Calculated properties

Task: estimate the r2SCAN result for Ba₃GaN₃ (No. 176).
Answer: mean phonon frequency (Ba) 93 cm-1, mean phonon frequency (Ga) 207 cm-1 and mean phonon frequency (N) 353 cm-1

Task: estimate the r2SCAN+U result for Mg₂ZnMnO₄ (No. 121) (at 600 K).
Answer: cubic forces at classical thermal displacements percent of harmonic 28, four phonon percent of heat carrying phonons scattering 14 and tunnelling percent of conductivity 3

Task: estimate the r2SCAN+rVV10 result for SrAl2Te2Se2 (Cccm) (at 600 K).
Answer: median free path (heat carriers) 4.4 nm, median speed (heat carriers) 1.8 km/s and median lifetime (heat carriers) 2.5 ps

Task: estimate the r2SCAN result for SrYAgSe2S (Cmcm).
Answer: vibrational free energy (50 K) 24 meV/atom, vibrational free energy (100 K) 19 meV/atom, vibrational free energy (200 K) -6 meV/atom, vibrational free energy (298 K) -41 meV/atom, vibrational free energy (600 K) -193 meV/atom and vibrational free energy (1000 K) -455 meV/atom